Simulation summary

When triclinic HfTa4Mo (P-1) is calculated with HSE06, the DOS near EF (about ±0.4 eV) is 0.885 states/eV per atom.
We ran SCAN+rVV10 on rhombohedral Ir3SnPb2 (R32) and found that its DOS near EF (about ±0.4 eV) is 0.550 states/eV per atom and its mixing enthalpy with respect to P63/mmc IrSn and P63/mmc IrPb is 3.460 meV/atom.